Computed values

Q: What does HSE06 give for substitutional lanthanum on the gallium site (La_Ga) in beta-gallium(III) oxide in C2/m (neutral defect on the octahedrally coordinated Ga site)?
A: The on-site force constant of La (softest direction) is 14.0 eV/Å², the on-site force constant of La (intermediate direction) is 18.4 eV/Å² and the on-site force constant of La (stiffest direction) is 23.9 eV/Å².

Q: What does PBEsol give for substitutional lanthanum on the gallium site (La_Ga) in cubic gallium(III) phosphide (electrically neutral) (remark: from a small supercell, whose images affect the defect strongly; rough, as an atom is too loosely held to be harmonic)?
A: The on-site force constant of La (in any direction) is 9.3 eV/Å².

Task: estimate the HSE06 result for La on C's site in C in Fd-3m (charge +1) (remark: from a small supercell, whose images affect the defect strongly).
Answer: on-site force constant of La (softest direction) 33.3 eV/Å², on-site force constant of La (intermediate direction) 33.3 eV/Å² and on-site force constant of La (stiffest direction) 84.6 eV/Å²

Q: What does r²SCAN give for La on Hf's site in monoclinic HfO2 in P21/c (charge -1)?
A: The on-site force constant of La (softest direction) is 17.1 eV/Å², the on-site force constant of La (intermediate direction) is 21.7 eV/Å² and the on-site force constant of La (stiffest direction) is 25.1 eV/Å².

Task: estimate the HSE06 result for La on Zn's site in wurtzite ZnO in P63mc (charge +1).
Answer: on-site force constant of La (softest direction) 14.1 eV/Å², on-site force constant of La (intermediate direction) 16.7 eV/Å² and on-site force constant of La (stiffest direction) 16.7 eV/Å²

Q: What does PBEsol give for substitutional lanthanum on the aluminum site (La_Al) in wurtzite aluminum nitride (electrically neutral) (remark: from a small supercell, whose images affect the defect strongly)?
A: The on-site force constant of La (softest direction) is 19.2 eV/Å², the on-site force constant of La (intermediate direction) is 19.3 eV/Å² and the on-site force constant of La (stiffest direction) is 19.3 eV/Å².

Task: estimate the PBEsol result for substitutional lanthanum on the gallium site (La_Ga) in cubic gallium(III) arsenide (charge state 0, optimized geometry with off-center La) (remark: from a small supercell, whose images affect the defect strongly).
Answer: on-site force constant of La (softest direction) 3.3 eV/Å², on-site force constant of La (intermediate direction) 12.0 eV/Å² and on-site force constant of La (stiffest direction) 12.0 eV/Å²

Q: What does r²SCAN give for substitutional lanthanum on the zinc site (La_Zn) in rhombohedral ZnInGaO4 (indium gallium zinc oxide) in R3m (ordered cell, defect charge +1)?
A: The on-site force constant of La (softest direction) is 14.0 eV/Å², the on-site force constant of La (intermediate direction) is 14.0 eV/Å² and the on-site force constant of La (stiffest direction) is 21.9 eV/Å².

Q: What does PBEsol give for substitutional lanthanum on the carbon site (La_C) in 4H-silicon carbide (4H crystal, -1 charged defect, La relaxes away from the C h-site) (remark: from a small supercell, whose images affect the defect strongly)?
A: The on-site force constant of La (softest direction) is 12.8 eV/Å², the on-site force constant of La (intermediate direction) is 14.5 eV/Å² and the on-site force constant of La (stiffest direction) is 17.8 eV/Å².